A Sb_S center (site 1 of 3) in Ga3In5S3Se5 (P3m1) (site fraction 1/9) was studied in DFT-LDA (remark: doubtful), where its net spin magnetisation per cell equals 0.115 Bohr magnetons and its maximum local spin moment equals 0.057 Bohr magnetons.

C substituting for N (next to 2 Hf, 2 Ti and 2 Zr) in HfZr2TiN2 (Amm2) (1 in 8) was studied in vdW-DF, where its density of states within about 0.4 eV of the Fermi energy equals 0.545 states/eV per atom.

A F_O center (site 4 of 8) in AlLaO8Ta2 (Cm) (with 12.5% fluorine) was studied in DFT (PBEsol) (remark: doubtful), where its net spin magnetisation per cell equals 0.333 Bohr magnetons and its maximum local spin moment equals 0.092 Bohr magnetons.

Ba2Bi2Ge(010) (C2/m) (6.9 Å thick film) was studied in DFT (PBEsol), where its VBM depth below vacuum equals 3.12 eV.

Within HSE06 hybrid DFT, Cu3Ga3Hf2Ti (Amm2) is found to have a formation enthalpy of -0.36 eV/atom.

NiPd3Rh (Cm) was studied in r2SCAN meta-GGA, where its density ρ equals 11.35 g cm⁻³, its mean distance to the closest neighbouring atom equals 2.672 angstrom, its a equals 8.564 angstrom, its b-axis length equals 3.818 angstrom, its c equals 6.066 angstrom and its β angle of the conventional unit cell equals 134.8 degrees.

KO5RuSr2 (Immm) was studied in SevenNet-l3i5 (machine-learned potential) (remark: not the ground state), where its formation enthalpy equals -1.94 eV/atom.

Within DFT (PBEsol), SnTe4Zr(110) (Imma) (8.4 Å thick film) is found to have a work function of 5.25 eV.

Within DFT (PBEsol), Cs2MoO2S2(001) (C2/c) (8.7 Å thick film) is found to have a CBM depth below vacuum of 3.09 eV.

Within DFT-LDA, a neutral V_In center in Ag3BaIn4 (P4/mmm) (32-atom supercell) is found to have a density of states within about 0.4 eV of the Fermi energy of 0.452 states/eV per atom.

AsPt2Sb3Sr2 (Amm2) was studied in DFT (PBEsol), where its mean atomic volume equals 25.0 A^3/atom.

A neutral Cu_Ag center (next to 8 Ag and 4 Cu) in Ag7Cu (I4/mmm) (32-atom simulation cell, Ag-rich chemical potentials) was studied in PET-OMat-S (machine-learned potential), where its energy of formation equals -0.10 eV.

Within PBEsol+DMFT, P substituting for As in CaNi2SiAs (I4mm) (1 in 5) is found to have a largest long-lived d-shell local moment in the paramagnetic state of 0.066 Bohr magnetons and a maximum equal-time d-shell moment of 0.963 Bohr magnetons.

Within DFT (PBEsol), Be2Hf(11-20) (P6/mmm) (15.1 Å thick film) is found to have a surface energy per unit area of 2.76 J m⁻².

A thin (100)-oriented layer of CoRh2W (~8 Å slab cut parallel to {0001} of the hexagonal parent structure, with Cu occupying the outermost Co sites) was studied in DFT-LDA, where its density of states within about 0.2 eV of the Fermi energy equals 0.818 states/eV per atom.

A neutral Zr_Hf center in HfN2Sn2Zr3 (P3m1) (32-atom supercell, elemental reference states) was studied in DFT (PBEsol), where its energy of formation equals -0.25 eV.